Simulation summary

PBEsol ΔSCF on r2SCAN+rVV10 geometries predicts that a surface Ti atom (bonded to 6 O; 1.5 Å below the adsorbate-free surface's top heavy atom) beside intact adsorbed ClF3 on TiO2(001) (anatase, hydroxylated, terminal OH at 4.7 nm⁻²) (adsorbed at an areal density of 0.78/nm²) (remark: its lab check passed, but had no case like this; the real surface's full reconstruction is left out; partly dissociated, with a bond stretched by over 18%; less sure for a transition metal in a compound) has a XPS chemical shift of Ti 2p3/2 from the substrate component of -0.02 eV. PBEsol ΔSCF on r2SCAN+rVV10 geometries predicts that a Ti atom (bonded to 4 Br, and to N of the surface) of intact adsorbed TiBr4 on clean (100) surface of TiN (adsorbed at an areal density of 0.86/nm²) (remark: its lab check passed, but had no case like this; less sure for a transition metal in a compound) has a XPS chemical shift of Ti 2p3/2 from the substrate component of -0.03 eV. PBEsol ΔSCF on r2SCAN+rVV10 geometries predicts that a Ti atom (bonded to 4 O, and to Si of the surface) of intact adsorbed Ti(OiPr)4 on bare NiSi(010), in the setting Pnma, whose b is the shortest axis (coverage 0.44 per nm²) (remark: not checked against measurements; the thin slab distorts; the surface is metastable, as it has a lower form; partly dissociated, with a bond stretched by over 18%; less sure for a transition metal in a compound) has a core-level Ti 2p3/2 binding-energy shift (relative to Ti bonded to 4 O in gaseous Ti(OiPr)4, after adding the adsorbate-free surface's work function) of -1.62 eV. PBEsol ΔSCF on r2SCAN+rVV10 geometries predicts that a surface Ti atom (bonded to 8 Si, and to C and Ru of the adsorbate; level with the adsorbate-free surface's top heavy atom; one of 2 alike) beside intact adsorbed RuCp2 on pristine C54 TiSi2(001) (adsorbed at an areal density of 0.64/nm²) (remark: its lab check passed, but had no case like this; the thin slab distorts; the surface is metastable, as it has a lower form; partly dissociated, with a bond stretched by over 18%; a bond of the surface opens) has a XPS chemical shift of Ti 2p3/2 from the substrate component of 0.61 eV. r2SCAN ΔSCF on r2SCAN+rVV10 geometries gives a Ti atom (in Cl3Ti; bonded to 3 Cl, and to 3 Pt of the surface) of the adsorbed product of the step TiCl4 → TiCl3* + Cl* on uncovered (111) face of platinum (adsorbed at an areal density of 0.94/nm²) (remark: not checked against measurements; the program warned about the relaxation's electronic state; the product may have lower forms; less sure for a transition metal in a compound) a shift in Ti 2p3/2 core ionisation energy (binding energy plus adsorbate-free surface work function) relative to titanium attached to 4 Cl in TiCl4 gas of -3.67 eV, an initial-state Ti 2p3/2 binding energy shift (vs. Ti bound to 4 Cl in gaseous TiCl4, work function of the adsorbate-free surface added) of -0.39 eV and a final-state (FS) term of the Ti 2p3/2 CLS (ref. Ti bound to 4 Cl in TiCl4 gas, adsorbate-free surface WF added) of -3.28 eV.